Computed values

At the optB88-vdW level, tetragonal ruthenium oxide (P4₂/mnm, No. 136) shows a spin moment of Ru of 0.00 μB.